{"compound": "Al₂Pt", "space_group": "I4/mcm", "system": "(100)-oriented surface, d_slab = 12.2 Å", "method": "PET-MAD-S 1.6 (machine-learned potential)", "surface energy γ [J m⁻²]": 1.63}